Calculations on a free-standing (010) slab of polar orthorhombic (Pca21) HfO2 with 6 cation layers (polar axis c, 2×1 cell, bare, doped with 2 Al for Hf and 1 O vacancy per 53 Å² cell, dopants in the outermost cation layer at the face with the higher vacuum level before doping) with PBEsol on r²SCAN+rVV10 geometries (remark: not checked against measurements) yield a solution energy (taking up corundum and giving off monoclinic HfO2) of 0.208 eV per Al and a change on doping in the vacuum-level step (face with the higher vacuum level before doping minus face with the lower vacuum level before doping) of -0.24 eV.
Calculations on a freestanding ZrO2 membrane with (111) faces and 6 cation layers, derived from the monoclinic P21/c polymorph (bare, doped with 1 Al for Zr and 1 interstitial H per 49 Å² cell, dopants in the second cation layer) with r²SCAN on r²SCAN+rVV10 geometries (remark: not checked against measurements) yield a solution energy (taking up corundum and H2O and giving off monoclinic ZrO2) of 0.742 eV per Al and a change on doping in the vacuum-level step (face near the dopants minus far face) of 0.24 eV.
With PBEsol on r²SCAN+rVV10 geometries, we obtain for a free-standing rutile (P42/mnm) GeO2(110) slab with 6 cation layers (2×1 cell, bare, doped with 2 Al for Ge and 1 O vacancy per 36 Å² cell, dopants in the outermost cation layer) (remark: not checked against measurements) a solution energy (taking up corundum and giving off rutile GeO2) of 0.276 eV per Al and a change on doping in the vacuum-level step (face near the dopants minus far face) of -0.66 eV.
With r²SCAN+rVV10, we obtain for a substrate-free film of 6 cation layers cut parallel to (10-10) from a wurtzite-type GaN crystal (P63mc) (2×1 cell, bare, doped with 1 Al for Ga per 33 Å² cell, dopants in the outermost cation layer) (remark: not checked against measurements) a solution energy (taking up wurtzite AlN and giving off wurtzite GaN) of -0.069 eV per Al and a change on doping in the vacuum-level step (face near the dopants minus far face) of -0.10 eV.
Calculations on a free-standing rutile (P42/mnm) TiO2(110) slab with 6 cation layers (2×1 cell, bare, doped with 2 Al for Ti and 1 O vacancy per 38 Å² cell, dopants in the outermost cation layer) with r²SCAN on r²SCAN+rVV10 geometries (remark: not checked against measurements) yield a solution energy (taking up corundum and giving off rutile TiO2) of 0.850 eV per Al and a change on doping in the vacuum-level step (face near the dopants minus far face) of -0.40 eV.